Computed values

When NbSi in Cmcm (partner: sapphire(0001)) is calculated with r2SCAN meta-GGA, the work of adhesion to sapphire(0001) by r2SCAN is 0.60 J/m².